Calculated properties

DFT (LDA) gives silicon-doped HfO2 in the polar Pca2_1 phase, Si on 6.25% of cation sites (-1% biaxially strained (111) film, disorder represented by a single Hf30Si2O64 SQS, concerted polarization flip along the tetragonal pathway) (remark: not checked against measurements; the tetragonal structure is distorted) a switching barrier of 35.8 meV per formula unit, an energy of the reversed state relative to the start, with the dopants left in place of 8.3 meV per formula unit and a spontaneous polarization (half the charge switched along c) of 45.2 μC/cm².

DFT-PBEsol gives Be/O co-substituted wurtzite Al0.67Sc0.33N (8.33% of cation sites Be, 8.33% of anion sites O) (stress-free, one Al28Sc16Be4N44O4 SQS, homogeneous ferroelectric reversal along the path through the layered-hexagonal nonpolar reference) (remark: not checked against measurements) a switching barrier of 58.4 meV per formula unit, an energy of the reversed state relative to the start, with the dopants left in place of 2.7 meV per formula unit and a spontaneous polarization (half the charge switched along c) of 100.8 μC/cm².

DFT-PBEsol gives ZrO2:Sb (Pca2₁, 18.8% cation-site substitution, 4.69% of O sites vacant for charge balance) (zero stress, single Zr26Sb6O61 SQS, homogeneous polarization switching via Pbcm, O ions crossing the cation planes) (remark: not checked against measurements) a switching barrier of 146.5 meV per formula unit, an energy of the reversed state relative to the start, with the dopants left in place of 48.4 meV per formula unit and a spontaneous polarization (half the charge switched along c) of 72.2 μC/cm².

HSE06 on r2SCAN+rVV10 geometries gives Hf0.5Zr0.5O2:Ga (Pca2₁, 6.25% cation-site substitution, 1.56% of O sites vacant for charge balance) (ε = -1% (biaxial), (001) film, Hf15Zr15Ga2O63 SQS supercell, uniform P reversal, oxygen moving across the cation planes via a Pbcm structure) (remark: not checked against measurements) a switching barrier of 162.3 meV per formula unit.

r2SCAN+rVV10 gives wurtzite Al0.67Sc0.33N with compensating vacancies on 2.08% of the cation sites and compensating vacancies on 2.08% of the N sites (stress-free, one quasi-random Al31Sc16N47 cell, lowest unconstrained path found for polarization reversal in 48 formula units) (remark: not checked against measurements) a switching barrier of 45.7 meV per formula unit.

HSE06 on r2SCAN+rVV10 geometries gives polar orthorhombic (Pca21) HfO2 with La on 12.5% of the cation sites and Ta on 12.5% of the cation sites (stress-free, one quasi-random Hf24La4Ta4O64 cell, uniform polarization reversal with oxygen crossing the cation planes, through Pbcm) (remark: not checked against measurements; the polar phase is strongly distorted) a switching barrier of 171.0 meV per formula unit.

r2SCAN+rVV10 predicts that wurtzite GaN with Y on 8.33% of the cation sites ((0001) film at -3% biaxial strain, one quasi-random Ga44Y4N48 cell, uniform polarization reversal through the layered hexagonal structure) (remark: not checked against measurements) has a switching barrier of 620.4 meV per formula unit and an energy of the reversed state relative to the start, with the dopants left in place of 0.3 meV per formula unit.

HSE06 on r2SCAN+rVV10 geometries predicts that wz-GaN with a cation-site Y concentration of 4.17% (stress-free, one Ga46Y2N48 SQS, homogeneous ferroelectric reversal along the path through the layered-hexagonal nonpolar reference) (remark: not checked against measurements) has a switching barrier of 455.3 meV per formula unit.

HSE06 on r2SCAN+rVV10 geometries gives Hf0.5Zr0.5O2:Y (Pca2₁, 6.25% cation-site substitution, 1.56% of O sites vacant for charge balance) (0% biaxially strained (001) film, disorder represented by a single Hf15Zr15Y2O63 SQS, concerted polarization flip along the tetragonal pathway) (remark: not checked against measurements) a switching barrier of 45.8 meV per formula unit.

HSE06 on r2SCAN+rVV10 geometries predicts that wurtzite GaN alloyed with Mg and Hf at 4.17% and 4.17% of the cation sites, respectively (stress-free, one Ga44Mg2Hf2N48 SQS, homogeneous ferroelectric reversal along the path through the layered-hexagonal nonpolar reference) (remark: not checked against measurements) has a switching barrier of 418.0 meV per formula unit.

DFT-PBEsol predicts that polar Pca2₁ HfO2 with cation-site fractions of 12.5% Sc and 12.5% Ta (zero stress, single Hf24Sc4Ta4O64 SQS, lowest-energy unconstrained switching path found, 32 f.u. reversed) (remark: not checked against measurements) has a switching barrier of 53.4 meV per formula unit.

DFT (LDA) predicts that titanium-doped HfO2 in the polar Pca2_1 phase, Ti on 9.38% of cation sites (zero stress, single Hf29Ti3O64 SQS, lowest-energy unconstrained switching path found, 32 f.u. reversed) (remark: not checked against measurements; the saddle is unconfirmed) has a switching barrier of 52.5 meV per formula unit.

HSE06 on r2SCAN+rVV10 geometries predicts that ZrO2:Sc (Pca2₁, 6.25% cation-site substitution, 1.56% of O sites vacant for charge balance) (ε = +2% (biaxial), (111) film, Zr30Sc2O63 SQS supercell, uniform P reversal, oxygen moving across the cation planes via a Pbcm structure) (remark: not checked against measurements) has a switching barrier of 174.5 meV per formula unit.

r2SCAN+rVV10 gives Hf0.5Zr0.5O2:Mg (Pca2₁, 6.25% cation-site substitution, 3.12% of O sites vacant for charge balance) (zero stress, single Hf15Zr15Mg2O62 SQS, lowest-energy unconstrained switching path found, 32 f.u. reversed) (remark: not checked against measurements) a switching barrier of 25.8 meV per formula unit.

HSE06 on r2SCAN+rVV10 geometries predicts that HfO2:Sm (Pca2₁, 12.5% cation-site substitution, 3.12% of O sites vacant for charge balance) (zero stress, single Hf28Sm4O62 SQS, homogeneous polarization switching via Pbcm, O ions crossing the cation planes) (remark: not checked against measurements) has a switching barrier of 200.3 meV per formula unit.

r2SCAN+rVV10 gives polar orthorhombic (Pca21) Hf0.5Zr0.5O2 with Sc on 6.25% of the cation sites and F on 3.12% of the anion sites (stress-free, one quasi-random Hf15Zr15Sc2O62F2 cell, uniform polarization reversal through the tetragonal structure) (remark: not checked against measurements) a switching barrier of 66.0 meV per formula unit, an energy of the reversed state relative to the start, with the dopants left in place of 8.7 meV per formula unit and a spontaneous polarization (half the charge switched along c) of 51.1 μC/cm².

DFT-PBEsol predicts that wurtzite GaN with Dy on 8.33% of the cation sites (stress-free, one quasi-random Ga44Dy4N48 cell, lowest unconstrained path found for polarization reversal in 48 formula units) (remark: not checked against measurements) has a switching barrier of 95.9 meV per formula unit.

DFT-r2SCAN gives ZrO2:Al (Pca2₁, 6.25% cation-site substitution, 1.56% of O sites vacant for charge balance) (ε = +1% (biaxial), (001) film, Zr30Al2O63 SQS supercell, uniform P reversal, oxygen moving across the cation planes via a Pbcm structure) (remark: not checked against measurements) a switching barrier of 160.2 meV per formula unit, an energy of the reversed state relative to the start, with the dopants left in place of 13.9 meV per formula unit and a spontaneous polarization (half the charge switched along c) of 76.5 μC/cm².

DFT-PBEsol predicts that wz-AlN with a cation-site B concentration of 6.25% (stress-free, one Al45B3N48 SQS, homogeneous ferroelectric reversal along the path through the layered-hexagonal nonpolar reference) (remark: not checked against measurements) has a switching barrier of 235.6 meV per formula unit and an energy of the reversed state relative to the start, with the dopants left in place of 0.0 meV per formula unit.

DFT-r2SCAN gives ZrO2:Mg (Pca2₁, 3.12% cation-site substitution, 1.56% of O sites vacant for charge balance) (ε = 0% (biaxial), (111) film, Zr31MgO63 SQS supercell, uniform P reversal, oxygen moving across the cation planes via a Pbcm structure) (remark: not checked against measurements) a switching barrier of 138.2 meV per formula unit, an energy of the reversed state relative to the start, with the dopants left in place of 0.0 meV per formula unit and a spontaneous polarization (half the charge switched along c) of 67.0 μC/cm².

DFT-PBEsol predicts that wurtzite GaN with Mg on 8.33% of the cation sites and Zr on 8.33% of the cation sites (stress-free, one quasi-random Ga40Mg4Zr4N48 cell, lowest unconstrained path found for polarization reversal in 48 formula units) (remark: not checked against measurements) has a switching barrier of 96.0 meV per formula unit.

r2SCAN+rVV10 predicts that HfO2:Sr (Pca2₁, 3.12% cation-site substitution, 1.56% of O sites vacant for charge balance) (-1% biaxially strained (111) film, disorder represented by a single Hf31SrO63 SQS, concerted polarization flip along the tetragonal pathway) (remark: not checked against measurements; the tetragonal structure is distorted) has a switching barrier of 69.9 meV per formula unit, an energy of the reversed state relative to the start, with the dopants left in place of 36.7 meV per formula unit, a spontaneous polarization (half the charge switched along c) of 51.2 μC/cm² and a spontaneous polarization (normal to the film) of 30.2 μC/cm².

HSE06 on r2SCAN+rVV10 geometries predicts that wurtzite AlN alloyed with Mg and Hf at 8.33% and 8.33% of the cation sites, respectively (zero stress, single Al40Mg4Hf4N48 SQS, lowest-energy unconstrained switching path found, 48 f.u. reversed) (remark: not checked against measurements) has a switching barrier of 80.3 meV per formula unit.

HSE06 on r2SCAN+rVV10 geometries predicts that Hf0.5Zr0.5O2:(Gd,F) in the polar Pca2₁ phase, 6.25% cation-site Gd and 3.12% anion-site F (all stresses relaxed to zero, one SQS model Hf15Zr15Gd2O62F2, homogeneous (not domain-wall) switching with polar and spacer layers swapped) (remark: not checked against measurements) has a switching barrier of 67.9 meV per formula unit.

DFT (LDA) predicts that wz-GaN with a cation-site Lu concentration of 16.7% ((0001)-oriented film at 0% biaxial strain, single Ga40Lu8N48 special quasirandom structure, lowest unconstrained polarization-switching path found for 48 formula units) (remark: not checked against measurements) has a switching barrier of 101.7 meV per formula unit.

DFT-r2SCAN predicts that polar orthorhombic (Pca2_1) Hf0.5Zr0.5O2, Y on 3.12% of cation sites, Gd on 3.12% of cation sites, compensating O vacancies on 1.56% of O sites (zero stress, single Hf15Zr15YGdO63 SQS, homogeneous polarization switching via the tetragonal phase) (remark: not checked against measurements) has a switching barrier of 49.9 meV per formula unit, an energy of the reversed state relative to the start, with the dopants left in place of 19.1 meV per formula unit and a spontaneous polarization (half the charge switched along c) of 47.0 μC/cm².

r2SCAN+rVV10 gives polar orthorhombic (Pca21) HfO2 with Ce on 6.25% of the cation sites ((001) film at -1% biaxial strain, one quasi-random Hf30Ce2O64 cell, uniform polarization reversal with the polar and spacer layers swapping roles) (remark: not checked against measurements) a switching barrier of 74.4 meV per formula unit, an energy of the reversed state relative to the start, with the dopants left in place of 0.0 meV per formula unit and a spontaneous polarization (half the charge switched along c) of 54.5 μC/cm².

DFT (LDA) predicts that polar orthorhombic (Pca21) ZrO2 with Y on 12.5% of the cation sites and compensating vacancies on 3.12% of the O sites, with the dopants filling adjacent cation planes in turn, normal to the polar phase's a axis (stress-free, Zr28Y4O62 cell, uniform polarization reversal with oxygen crossing the cation planes, through Pbcm) (remark: not checked against measurements; the polar phase is strongly distorted; includes an atom's hop to another site) has a switching barrier of 150.7 meV per formula unit, an energy of the reversed state relative to the start, with the dopants left in place of 15.0 meV per formula unit and a spontaneous polarization (half the charge switched along c) of 70.4 μC/cm².

DFT (LDA) gives polar orthorhombic (Pca21) ZrO2 ((111) film, +3% biaxial strain, lowest-barrier unconstrained switching path found, 32 f.u.) (remark: not checked against measurements) a switching barrier of 9.4 meV per formula unit.

DFT-PBEsol predicts that polar Pca2₁ ZrO2 with cation-site fractions of 6.25% In and 6.25% Nb (all stresses relaxed to zero, one SQS model Zr28In2Nb2O64, homogeneous (not domain-wall) switching with polar and spacer layers swapped) (remark: not checked against measurements; another path to the same state is lower) has a switching barrier of 87.9 meV per formula unit.

DFT (LDA) gives wz-GaN with a cation-site Sc concentration of 41.7% (Ga28Sc20N48 SQS (one configuration), (0001) film strained biaxially by +3%, homogeneous +P to -P or reverse switching through the layered hexagonal structure) (remark: not checked against measurements) a switching barrier of 100.3 meV per formula unit and an energy of the reversed state relative to the start, with the dopants left in place of -1.5 meV per formula unit.

DFT-PBEsol gives wz-AlN with a cation-site Sc concentration of 33.3% (Al32Sc16N48 SQS (one configuration), (0001) film strained biaxially by +2%, homogeneous +P to -P or reverse switching through the layered hexagonal structure) (remark: not checked against measurements) a switching barrier of 76.2 meV per formula unit and an energy of the reversed state relative to the start, with the dopants left in place of 1.3 meV per formula unit.